Q: What does PBEsol on HSE06 geometries give for interstitial Ti in wurtzite GaN (P63mc) (charge +1, spin 3/2, about C3v symmetry, nucleus: Ga with 4 N at 1.84 to 2.05 Å and 1 Ti at 2.34 Å, 2.34 Å from the atom with the most spin, mean of 3 alike) (remark: the ground state is unsure)?
A: The e²qQ/h for ⁶⁹Ga is -57.1 MHz and the spin-up minus spin-down electron count in the atom's Voronoi cell is 0.063 electrons.

Task: estimate the PBEsol on HSE06 geometries result for the point defect W(Ga) in monoclinic gallium sesquioxide (charge +2, spin 1/2, on the Ga site with 6 O at a mean 2.00 Å, about Cs symmetry, nucleus: Ga with 6 O at 1.90 to 2.12 Å, 3.14 Å from the atom with the most spin, mean of 2 alike).
Answer: e²qQ/h for ⁶⁹Ga 13.1 MHz and spin-up minus spin-down electron count in the atom's Voronoi cell 0.022 electrons

Task: estimate the DD-PBE0 on HSE06 geometries result for a vacancy of In in InGaZnO4 (P2/m) (Ga and Zn ordered in rows, charge -2, spin 1/2, on the In site with 6 O at a mean 2.19 Å, about Cs symmetry, nucleus: Ga with 5 O at 1.86 to 2.21 Å, 4.62 Å from the atom with the most spin, mean of 2 alike).
Answer: e²qQ/h for ⁶⁹Ga -10.7 MHz and spin-up minus spin-down electron count in the atom's Voronoi cell 0.000 electrons